{"compound": "low-density a-InGaZnO4 model with ρ = 5.53 g·cm⁻³", "system": "Ga atom (neighbours O at 1.83, 1.83, 1.84 and 1.85 Å; nearest metal In at 3.04 Å; 4.77 Å from the defect) at an O vacancy (charge +1; the missing O was bonded to 1 Ga and 2 Zn; nearest metals Ga at 1.6 Å, Zn at 1.9 Å, Ga at 3.0 Å, Zn at 3.2 Å and Ga at 3.7 Å)", "method": "LAK on r²SCAN geometries", "remark": "a learned potential made the glass; this form is never the stable one in HSE06", "s-like net spin within the atom's PAW radius [electrons]": 0.001, "p-orbital spin population in the atom's PAW sphere [electrons]": 0.001, "atomic d spin population ρd within the PAW radius [electrons]": 0.001}
{"compound": "amorphous Ga2O3", "system": "Ga atom (neighbours O at 1.82, 1.90, 1.92 and 1.96 Å; H at 1.75 Å; nearest metal Ga at 2.86 Å; 1.75 Å from the defect) at interstitial H (charge 0; as H on metal; nearest metals Ga at 1.8 Å, Ga at 2.2 Å, Ga at 2.6 Å, Ga at 2.8 Å and Ga at 3.4 Å)", "method": "LAK on r²SCAN geometries", "remark": "a learned potential made the glass; this form is never the stable one in HSE06", "s-like net spin within the atom's PAW radius [electrons]": -0.011, "p-orbital spin population in the atom's PAW sphere [electrons]": 0.005, "atomic d spin population ρd within the PAW radius [electrons]": 0.025}
{"compound": "amorphous Ga-Zn-O with Ga:Zn = 1:1", "system": "O atom (neighbours Ga at 1.87 Å (which has 4 O), Ga at 1.89 Å (3 O), Zn at 1.94 Å (4 O); 3.09 Å from the defect) at an O vacancy (charge +1; the missing O was bonded to 2 Ga and 1 Zn; nearest metals Ga at 1.8 Å, Zn at 2.5 Å, Ga at 2.7 Å, Zn at 3.6 Å and Ga at 3.7 Å)", "method": "LAK on r²SCAN geometries", "remark": "a learned potential made the glass; this form is never the stable one in HSE06", "s-like net spin within the atom's PAW radius [electrons]": 0.008, "p-orbital spin population in the atom's PAW sphere [electrons]": 0.048}
{"compound": "amorphous phase of In-Ga-Zn-O with 1:4:1 cation stoichiometry", "system": "O atom (neighbours Ga at 1.89 Å (which has 3 O), In at 2.15 Å (5 O), In at 2.15 Å (5 O), Ga at 2.25 Å (5 O); 2.53 Å from the defect) at an O vacancy (charge +1; the missing O was bonded to 1 In and 2 Ga; nearest metals Ga at 1.7 Å, In at 2.2 Å, Ga at 2.7 Å, In at 3.4 Å and Ga at 3.4 Å)", "method": "HSE06 on r²SCAN geometries", "remark": "a learned potential made the glass; this form is never the stable one in HSE06", "s-like net spin within the atom's PAW radius [electrons]": 0.011, "p-orbital spin population in the atom's PAW sphere [electrons]": 0.059}
{"compound": "amorphous In-Zn-O with In:Zn = 1:3", "system": "In atom (neighbours O at 2.11, 2.15, 2.16, 2.16 and 2.26 Å; nearest metal Zn at 3.06 Å; 4.22 Å from the defect) at interstitial H (charge 0; as H on metal; nearest metals Zn at 1.8 Å, Zn at 1.8 Å, Zn at 2.4 Å, Zn at 3.0 Å and Zn at 3.1 Å)", "method": "r2SCAN meta-GGA", "remark": "a learned potential made the glass; the structure isn't a minimum in HSE06; this form is never the stable one in HSE06", "s-like net spin within the atom's PAW radius [electrons]": -0.002, "p-orbital spin population in the atom's PAW sphere [electrons]": 0.000, "atomic d spin population ρd within the PAW radius [electrons]": 0.001}
{"compound": "amorphous Ga-Zn-O with Ga:Zn = 5:1", "system": "O atom (neighbours Ga at 1.87 Å (which has 4 O), Ga at 1.91 Å (4 O), Ga at 2.07 Å (5 O); H at 2.00 Å; 2.0 Å from the defect) at interstitial H (charge 0; as H on metal; nearest metals Ga at 2.0 Å, Ga at 2.1 Å, Ga at 2.3 Å, Ga at 2.5 Å and Ga at 3.0 Å)", "method": "LAK on r²SCAN geometries", "remark": "a learned potential made the glass; this form is never the stable one in HSE06", "s-like net spin within the atom's PAW radius [electrons]": 0.008, "p-orbital spin population in the atom's PAW sphere [electrons]": 0.156}
{"compound": "amorphous phase of In-Ga-Zn-O with 1:3:6 cation stoichiometry", "system": "H atom (neighbours Ga at 1.77 Å (which has 3 O), Zn at 1.86 Å (3 O), Zn at 2.02 Å (3 O); nearest O at 2.70 and 2.73 Å) at an O vacancy holding one H (charge 0; as H on metal; the missing O was bonded to 1 Ga and 3 Zn; nearest metals Ga at 1.8 Å, Zn at 1.9 Å, Zn at 2.2 Å, Zn at 2.7 Å and Zn at 3.3 Å)", "method": "LAK on r²SCAN geometries", "remark": "a learned potential made the glass; this form is never the stable one in HSE06", "s-like net spin within the atom's PAW radius [electrons]": 0.001}
{"compound": "amorphous Ga-Zn-O with Ga:Zn = 1:2", "system": "O atom (neighbours Zn at 1.89 Å (which has 4 O), Zn at 1.92 Å (4 O), Zn at 1.95 Å (4 O); 2.45 Å from the defect) at an O vacancy (charge +1; the missing O was bonded to 2 Ga and 2 Zn; nearest metals Ga at 1.7 Å, Zn at 2.4 Å, Zn at 2.7 Å, Ga at 2.9 Å and Zn at 3.3 Å)", "method": "r2SCAN meta-GGA", "remark": "a learned potential made the glass; it may ionize in a larger cell; this form is never the stable one in HSE06", "s-like net spin within the atom's PAW radius [electrons]": 0.005, "p-orbital spin population in the atom's PAW sphere [electrons]": 0.051}
{"compound": "amorphous phase of In-Ga-Zn-O with 2:2:1 cation stoichiometry", "system": "Zn atom (neighbours O at 1.94, 2.00, 2.03, 2.07 and 2.12 Å; nearest metal Ga at 2.72 Å; 3.64 Å from the defect) at interstitial H (charge 0; as H on metal; nearest metals Zn at 1.7 Å, Ga at 1.9 Å, In at 2.9 Å, Ga at 3.1 Å and In at 3.1 Å)", "method": "LAK on r²SCAN geometries", "remark": "a learned potential made the glass; the structure isn't a minimum in HSE06; this form is never the stable one in HSE06", "s-like net spin within the atom's PAW radius [electrons]": -0.001, "p-orbital spin population in the atom's PAW sphere [electrons]": -0.001, "atomic d spin population ρd within the PAW radius [electrons]": 0.014}
{"compound": "amorphous phase of In-Ga-Zn-O with 2:1:3 cation stoichiometry", "system": "Zn atom (neighbours O at 1.89, 1.96 and 1.99 Å; nearest metal In at 2.78 Å; 1.56 Å from the defect) at an O vacancy (charge +1; the missing O was bonded to 1 In and 2 Zn; nearest metals Zn at 1.6 Å, In at 2.0 Å, Zn at 2.5 Å, Zn at 3.3 Å and Zn at 3.4 Å)", "method": "HSE06 on r²SCAN geometries", "remark": "a learned potential made the glass; the structure isn't a minimum in HSE06; it may ionize in a larger cell; this form is never the stable one in HSE06", "s-like net spin within the atom's PAW radius [electrons]": 0.016, "p-orbital spin population in the atom's PAW sphere [electrons]": 0.024, "atomic d spin population ρd within the PAW radius [electrons]": 0.016}
{"compound": "amorphous In-Zn oxide (In:Zn = 1:5)", "system": "Zn atom (neighbours O at 1.97, 1.99 and 2.01 Å; H at 1.67 Å; nearest metal Zn at 3.00 Å; 1.67 Å from the defect) at interstitial H (charge 0; as H on metal; nearest metals Zn at 1.7 Å, Zn at 1.7 Å, In at 2.8 Å, Zn at 3.0 Å and In at 3.0 Å)", "method": "HSE06 on r²SCAN geometries", "remark": "a learned potential made the glass; the structure isn't a minimum in HSE06; this form is never the stable one in HSE06", "s-like net spin within the atom's PAW radius [electrons]": -0.009, "p-orbital spin population in the atom's PAW sphere [electrons]": 0.011, "atomic d spin population ρd within the PAW radius [electrons]": 0.032}
{"compound": "amorphous phase of In-Ga-Zn-O with 1:3:2 cation stoichiometry", "system": "In atom (neighbours O at 2.06, 2.09, 2.22, 2.36 and 2.42 Å; nearest metal Zn at 2.93 Å; 2.07 Å from the defect) with the most spin in its sphere at an O vacancy (charge +1; the missing O was bonded to 2 In, 1 Ga and 1 Zn; nearest metals In at 2.1 Å, Zn at 2.2 Å, In at 2.4 Å, Ga at 3.0 Å and Zn at 3.1 Å)", "method": "r2SCAN meta-GGA", "remark": "a learned potential made the glass; this form is never the stable one in HSE06", "s-like net spin within the atom's PAW radius [electrons]": 0.079, "p-orbital spin population in the atom's PAW sphere [electrons]": 0.046, "atomic d spin population ρd within the PAW radius [electrons]": 0.008}